When TiMo₃Se₆Te₂ (Imm2, #44) (P = 8 GPa) is calculated with rev-vdW-DF2, the average volume per atom is 19.4 Å^3/atom. When Ir₇Ge₃Si (P6̄m2, #187) is calculated with MACE-MPA-0 (machine-learned potential), the average volume per atom is 15.3 Å^3/atom. We ran DFT-HSE06 on FePd₂PtNi₄ (Pmmm, #47) and found that its average volume per atom is 13.2 Å^3/atom. We ran r2SCAN+rVV10 on Y5NiSe4 (I4/m) (+0.8% biaxial strain in the (001) plane) and found that its average volume per atom is 23.9 Å^3/atom. We ran DFT-PBEsol on Hf5TeS3 (Cm) and found that its average volume per atom is 19.9 Å^3/atom. We ran r2SCAN+rVV10 on SnZrS₃Te (P3m1, #156) and found that its average volume per atom is 25.3 Å^3/atom. When Sc₂PtCu₂ (I4/mmm, #139) is calculated with vdW-DF3-opt2, the average volume per atom is 15.8 Å^3/atom. We ran r2SCAN+rVV10 on Sc5Ge3 (P63/mcm) and found that its average volume per atom is 19.9 Å^3/atom. When NiPd₂ (C2/m, #12) (P = 16 GPa) is calculated with PET-OMat-S (machine-learned potential), the average volume per atom is 12.8 Å^3/atom. When Ta₄ReWMnCr (Pmm2, #25) is calculated with DFT-PBEsol, the average volume per atom is 15.2 Å^3/atom. We ran DFT-r2SCAN on NbMn3Pd12 (P4/mmm) and found that its average volume per atom is 15.0 Å^3/atom. When Rb₂CaMgBi₂ (P4̄m2, #115) is calculated with PET-OMat-S+D3(BJ) (machine-learned potential), the average volume per atom is 38.0 Å^3/atom. We ran HSEsol on Sc₂TaCo (Imm2, #44) (-1% isotropic strain within the (010) plane) and found that its average volume per atom is 17.4 Å^3/atom. When ordered In₀.₅Al₀.₅Cl₃ (C2, #5) is calculated with rev-vdW-DF2, the average volume per atom is 24.3 Å^3/atom. We ran SevenNet-0 (machine-learned potential) on BaBiSe₂F (P4/nmm, #129) and found that its average volume per atom is 27.9 Å^3/atom. We ran DFT-r2SCAN on Nb₆CoPt (Pm3̄, #200) and found that its average volume per atom is 16.8 Å^3/atom.